Simulation summary

PBEsol run on Na3K3H4F2 (Cm, No. 8) finished: low-frequency dielectric constant = 15.9
PBEsol run on SrFeGe (P4/nmm) (remark: not the ground state) finished: formation energy from the elements = -0.30 eV per atom